Calculated properties

hexagonal ZrTiC$_{2}$ [P$\bar{6}$m2] by LDA -> average DOS within approximately ±0.2 eV of the Fermi level 0.138 states/eV per atom
tetragonal InAl$_{2}$ [I4/mmm] by LDA -> average DOS within approximately ±0.2 eV of the Fermi level 0.417 states/eV per atom, ⟨v$_{F}$⟩ 12.10 10⁵ m/s